formula, space group, case, method, remark, ⁶⁹Ga isotropic hyperfine coupling [MHz], Ga-69 dipolar hyperfine constant A_dip (A∥ = A_iso + 2A_dip) [MHz]
wurtzite GaN, P63mc, "Ag on Ga's site, charge +1, spin 3/2, about C3v symmetry, nucleus: Ga with 4 N at 1.94 to 1.95 Å, 6.1 Å from the atom with the most spin, mean of 6 alike", PBEsol on HSE06 geometries, the isotropic part lacks core polarization, -2.55, 0.23